[DD-r2SCANH+SOC] ordered Cs0.5Rb0.5KPtTe2 in C2, No. 5, -1% isotropic strain within the (010) plane: theoretical minimum direct band gap = 2.390 eV
[DFT-HSE06] AlGeTaO6 in P4_2nm, No. 102, under uniaxial strain of +3% in the [001] direction, other dimensions fixed: theoretical minimum direct band gap = 3.560 eV, E_strain = 13.83 meV/atom, longitudinal stress in uniaxial tension (+) or compression (−) = 14.80 GPa
[HISS+SOC] C6H14N2Te10 in P-1, No. 2, under uniaxial strain of -2.4% in the [100] direction, other dimensions fixed: theoretical minimum direct band gap = 1.707 eV
[rev-vdW-DF2] C2Cl4N3P in Cmcm, No. 63, ε_biax = +1% in the (001) plane, all other strains zero: theoretical minimum direct band gap = 3.603 eV